Calculated properties

1. orthorhombic EuCuScTe3 (Cmcm): r2SCAN+rVV10 net magnetic moment μ 1.2 Bohr magnetons per atom
2. tetragonal Tc5Si3 (I4/mcm): r²SCAN cell volume per atom 13 Å³ per atom
3. hexagonal Zr3Nb2Rh3 (P6_3/mcm): PBE density 8.62 g cm⁻³, energy relative to the most stable decomposition products 81 meV atom⁻¹, E_coh 6.75 eV per atom, electronic DOS g(E_F) 1.25 per eV per atom
4. tetragonal PrFeRu3Si4 (I4/mmm): r²SCAN cell volume per atom 15 Å³ per atom
5. orthorhombic K2CoP2 (Cmcm), double counting: fixed, kelvin: 600: PBEsol+DMFT at 600 K with a fixed double counting magnetic-ion character at the poorer band edge in DMFT, set to 0 if gapless or if a wide band determines the gap 0.0 %
6. hexagonal Ti6Ga2Ge (P-62m): r²SCAN density 5.61 g cm⁻³, E_coh 4.69 eV per atom, electronic DOS g(E_F) 0.798 per eV per atom
7. tetragonal NaCaP (P4/nmm): r²SCAN cell volume per atom 23 Å³ per atom
8. hexagonal Nb2NH (P6_3/mmc): r²SCAN net magnetic moment μ 0.0 Bohr magnetons per atom
9. 2Ha-tantalum diselenide: rev-vdW-DF2 density 8.43 g cm⁻³, energy relative to the most stable decomposition products 5 meV atom⁻¹, electronic DOS g(E_F) 0.94 per eV per atom [expt.: density 8.669 g/cm³ (2H)]
10. Ca2CoTeO6 (P21/c): r2SCAN+rVV10 transport spin polarization for the optimal current direction 0.0 %, maximal altermagnetic spin-splitting energy 0.00 eV, average altermagnetic (AM) splitting of opposite-spin bands 0.000 eV, stabilization energy of the best altermagnetic state over the best non-altermagnetic state -6.5 meV per magnetic atom
11. BiSbF8 (P21/m): r2SCAN+D4 cell volume per atom 15 Å³ per atom
12. orthorhombic BaCa2Zr2O7 (Cmc2_1): r²SCAN cell volume per atom 14 Å³ per atom
13. tetragonal Al3BN4 (I-42m): HSE06 theoretical band gap E_g 4.2 eV
14. Cs3Zn4Sb5O18 (P-1): r2SCAN+rVV10 formation enthalpy -1.7 eV per atom
15. tetragonal CeOs2Ir2B4 (P4_2): PBE cell volume per atom 13 Å³ per atom
16. tetragonal potassium hexabromoosmate(IV) (I4/mmm): r²SCAN density 4.43 g cm⁻³, energy relative to the most stable decomposition products -41 meV atom⁻¹, E_coh 3.04 eV per atom
17. triclinic Mn4O3(AsO4)2 (P-1): r2SCAN+U+rVV10 formation enthalpy -1.8 eV per atom
18. tetragonal MnGaN2 (I-42d): r²SCAN formation enthalpy -0.4 eV per atom
19. monoclinic K3BP2 (C2/c): PBE net magnetic moment μ 0.0 Bohr magnetons per atom
20. hexagonal P4O10 (R3c): r2SCAN+D4 density 2.44 g cm⁻³, energy relative to the most stable decomposition products 59 meV atom⁻¹ [expt.: density 2.3 g/cm³ (H-form)]
21. monoclinic CsCoMnF6 (C2/m): r2SCAN+U (remark: the magnetic order is undecided) largest atomic magnetic moment 3.34 μ_B, saturation magnetisation μ_0M_s 0.25 T, E(lowest non-FM order) − E(FM) -9 meV per magnetic atom
22. monoclinic La2CeO5 (C2/c): the RPA on formation and cohesion (on PBEsol's orbitals) RPA-calculated E_form -3.54 eV per atom
23. tetragonal LaSbSe (P4/nmm): HSEsol cell volume per atom 27 Å³ per atom
24. monoclinic Tl3InBr6 (P2_1/c): HSE06 theoretical band gap E_g 2.9 eV